| Formula | Space group | System | Functional | Remark | Result |
|---|---|---|---|---|---|
| monoclinic K2NpO2Cl4 | C2/m, monoclinic | - | r2SCAN+rVV10 | - | formation energy relative to the convex hull 0.0 meV atom⁻¹; E_coh 4.39 eV atom⁻¹; calculated density 3.79 g/cm3; DFT+SOC formation energy -2.434 eV atom⁻¹ |
| tetragonal Sc2Pt2In | P4/mbm, tetragonal | - | DFT (r2SCAN) | - | width of the hyperbolic frequency range 0.00 eV; avg. Im ε_inter for λ from 800 to 2500 nm 45 |
| TcO(SO4) | C2/c | - | hybrid DFT (HSE06) | - | calculated E_gap 1.9 eV |
| tetragonal Sc5Rh4In | P4/mmm, tetragonal | - | DFT (r2SCAN) | - | ρ × λ (worst axis) 20.2 ×10⁻¹⁶ Ω m² |
| hexagonal SnTa3S8 | P63mc, hexagonal | Mössbauer hyperfine parameters of 119Sn | DFT (r2SCAN) | - | tin isomer shift referenced to SnO2 or CaSnO3 3.06 mm/s; Sn Mössbauer ΔEQ 0.25 mm/s; Vzz at the Sn nucleus -3.04 ×10²¹ V/m²; EFG asymmetry parameter η at the Sn site 0.00 |
| monoclinic KTlHgCl4 | P21/m, monoclinic | - | r2SCAN+rVV10 | - | average Bader volume per K atom 21.2 Å³; average Bader volume per Tl atom 30.8 Å³; average Bader volume per Hg atom 23.4 Å³; average Bader volume per Cl atom 33.1 Å³ |
| TiPtCuIn | F-43m | - | DFT (r2SCAN) | - | optical reflectivity R at 450 nm 39 %; optical reflectivity R at 550 nm 42 %; optical reflectivity R at 633 nm 46 %; optical reflectivity R at 650 nm 47 % |
| Ca3GeTe4 | Pmn21 | - | r2SCAN+rVV10 | - | hole mass parallel to the c-axis 0.55 m_e; hole effective mass along [010] 0.61 m_e; hole effective mass along a 1.9 m_e |
| InNb6S8 | P-3 | - | DFT (r2SCAN) | metallic, and in good metals electrons carry most of the heat | ratio of bulk modulus to shear modulus 1.56; P-wave velocity VP 5.71 km/s; vt 3.35 km/s; average speed of sound 3.72 km/s; TD 420 K; lower limit of lattice thermal conductivity 0.99 W m⁻¹ K⁻¹ |
| Sr2CaBi2 | P-3m1 | - | r2SCAN shifted to the HSE06 gap with spin–orbit coupling | - | static index of refraction (electronic only) 3.34; high-frequency relative permittivity 11.1; n(589 nm) 3.76; Δn (long-wavelength limit) 0.002; Δn(589 nm) 0.049; direct optical absorption onset E_onset at 1 μm⁻¹ 0.89 eV |
| trigonal CsGeSb | P3m1, trigonal | - | hybrid DFT (HSE06) | - | calculated E_gap 0.3 eV |
| monoclinic Cu6AuZn2 | C2/m, monoclinic | - | DFT (r2SCAN) | - | plasma energy 8.34 eV; r.m.s. Fermi speed 11.1 ×10⁵ m/s; bulk resistivity × electron mean free path 8.01 ×10⁻¹⁶ Ω m²; smallest intraband plasma frequency 8.08 eV; largest principal value of ωp 8.80 eV; resistivity × MFP along the best axis 7.27 ×10⁻¹⁶ Ω m² |
| tetragonal LaCuGeN | P4/nmm, tetragonal | - | DFT (r2SCAN) | - | volume 17 Å^3/atom |
| monoclinic Ti(TeO3)2 | P21/c, monoclinic | - | r2SCAN shifted to the HSE06 gap | - | direct optical absorption onset E_onset at 1 μm⁻¹ 4.25 eV; calculated blueshift of the absorption onset from the bandgap 0.21 eV; direct optical absorption onset E_onset at 10 μm⁻¹ 4.41 eV; α_dir(589 nm) 0.00 per μm; ideal solar cell efficiency for a 0.5 μm thick absorber with direct absorption only 0.0 % |
| hexagonal Sc4ZnSnN2 | P-6m2, hexagonal | - | DFT (r2SCAN) | - | enthalpy of formation -1.3 eV atom⁻¹ |
| half-Heusler ErAuPb | - | - | DFT (r2SCAN) | - | incompressibility 84 GPa |